Simulation summary

Calculations on monoclinic BiSb3S6 (C2/c, no. 15) with GGA-PBEsol yield a formation energy of -0.07 eV/atom.

With OFR2, we obtain for rhombohedral Fe3CoSi4 (R3, no. 146) (remark: doubtful: it includes the strain energy of another functional's geometry) a formation energy of -0.48 eV/atom.

Calculations on cubic ZrCo2Zn (Fm-3m, no. 225) with LDA yield a formation energy of -0.37 eV/atom.

Calculations on trigonal Ir7RhNi2 (P3m1, no. 156) with PET-OMat-S (machine-learned potential) yield a formation energy of 0.06 eV/atom.

Calculations on orthorhombic SnZn4O5 (Immm, no. 71) with GGA-PBEsol yield a formation energy of -1.17 eV/atom.

With PET-OMAD-S (machine-learned potential), we obtain for tetragonal Ti8ZnC4 (I4/m, no. 87) a formation energy of -0.68 eV/atom.

Calculations on Ti3CrC4 (Cmmm) with OFR2 (remark: doubtful: it includes the strain energy of another functional's geometry) yield a formation energy of -0.76 eV/atom.

With PET-OMat-S (machine-learned potential), we obtain for CuSn3 (Pm-3m) a formation energy of 0.19 eV/atom.

With r²SCAN+rVV10, we obtain for monoclinic PtTaSe4 (C2/m, no. 12) a formation energy of -0.57 eV/atom.

With rSCAN, we obtain for triclinic KB3S5 (P1, no. 1) (remark: doubtful: it includes the strain energy of another functional's geometry) a formation energy of -0.76 eV/atom.

Calculations on trigonal Rh5Pd (P-3m1, no. 164) with N12 yield a formation energy of 0.02 eV/atom.

With LDA, we obtain for monoclinic Y2Ni2Ga3 (C2/m, no. 12) (remark: doubtful: it includes the strain energy of another functional's geometry) a formation energy of -0.65 eV/atom.

With r²SCAN, we obtain for SrRh6Sn3As (P-6m2) a formation energy of -0.57 eV/atom.

With PET-OMat-S (machine-learned potential), we obtain for trigonal Ba6SbP5 (P31m, no. 157) a formation energy of -0.99 eV/atom.

Calculations on monoclinic GeSe3 (P2_1/m, no. 11) with rev-vdW-DF2 yield a formation energy of -0.08 eV/atom.

Calculations on tetragonal ordered Cd0.25Zn0.75Te (I-42m, no. 121) with PET-OMAD-S+D3(BJ) (machine-learned potential) yield a formation energy of -0.30 eV/atom.

Calculations on hexagonal PdNi5 (P-62m, no. 189) with PET-OMat-S (machine-learned potential) yield a formation energy of 0.05 eV/atom.

With r²SCAN, we obtain for orthorhombic CBr2O4 (Pna2_1, no. 33) (remark: doubtful: it includes the strain energy of another functional's geometry) a formation energy of -0.36 eV/atom.

Calculations on trigonal Sr5PbS6 (P-31m, no. 162) with GAM yield a formation energy of -1.52 eV/atom.

Calculations on orthorhombic HfMn2Ga4 (Immm, no. 71) with HSE06 (remark: doubtful) yield a formation energy of -0.20 eV/atom.

With HSE06, we obtain for tetragonal Ag6InSb (I4/mmm, no. 139) a formation energy of 0.00 eV/atom.

Calculations on tetragonal Mg3WPt12 (P4/mmm, no. 123) with SevenNet-l3i5 (machine-learned potential) yield a formation energy of -0.53 eV/atom.

Calculations on orthorhombic NiReS4 (Cmmm, no. 65) with r²SCAN (remark: doubtful) yield a formation energy of -0.21 eV/atom.

Calculations on trigonal GeZnSi2O6 (P3m1, no. 156) with RPA@r²SCAN yield a formation energy of -1.67 eV/atom.